Calculated properties

Ba2PtB10 [#55], temperature: 300, bands: hse06, doping: 20; Boltzmann transport with scattering in proportion to the density of states (r2SCAN's bands fitted to HSE06's, with spin-orbit coupling); Seebeck coefficient at 300 K and an electron concentration of 10²⁰ cm⁻³ with a scattering rate proportional to the density of states -28 μV K⁻¹; thermoelectric power for 10²⁰ holes/cm³ at 300 K in the DOS scattering model 86 μV K⁻¹
MoP4 [#15]; r2SCAN; magnetic moment per atom 0.00 μB/atom
MnFe7 [#229]; r2SCAN+DMFT at 600 K with a fixed double counting, paramagnetic; DMFT-calculated electronic gap of the paramagnet 0.0 eV; maximum instantaneous local moment along a single axis (DMFT) 2.97 μB; long-time local moment from DMFT 2.42 μB
RbCaF3 [#221]; diffusion Monte Carlo on cohesion (with LDA's fixed nodes, against r2SCAN+rVV10); change in cohesive energy on going from DFT to diffusion QMC -0.12 eV atom⁻¹
Na3InF6 [#14]; G0W0 with spin-orbit coupling; calculated bandgap 10.19 eV
Sr2ScRuO6 [#2]; r2SCAN; magnetic moment per atom 0.00 μB/atom
tetragonal CsN3 [#140]; the RPA on formation and cohesion (on r2SCAN's orbitals); ΔE_f^RPA -0.03 eV atom⁻¹; vs expt.: formation enthalpy -4.7 kcal/mol (298 K)
CuCdF4 [#14]; r2SCAN+U; calculated bandgap 2.91 eV
Ba5Y2Al2ZrO13 [P63/mmc]; diffusion Monte Carlo on cohesion (with LDA's fixed nodes); E_coh (DMC) 6.37 eV atom⁻¹
TbMnSi [P4/nmm]; r2SCAN (remark: 4f moments left out); magnetic moment per atom 0.00 μB/atom
Li2PtIn8 [#123]; r2SCAN; shear modulus G 17 GPa; Young's modulus E 47 GPa
Co2Sn13 [#2]; r2SCAN; magnetic moment per atom 0.00 μB/atom
CaRh6Ge3Sb [P-6m2]; r2SCAN; cell volume per atom 16.2 Å³ per atom
A15 V3Ir [Pm-3n], (110) surface; r2SCAN; surface energy γ 3.37 J/m^2
Tm5Co2Ag [#140]; r2SCAN (remark: 4f moments left out; the magnetic order is undecided); maximum local magnetic moment 0.54 μB; magnetization 0.02 T; absolute spin polarisation at the Fermi level 18 %; min(E_non-FM) − E_FM 3 meV per magnetic atom
Cu2CdGeTe2S2 [#5]; HSE06; magnetic moment per atom 0.00 μB/atom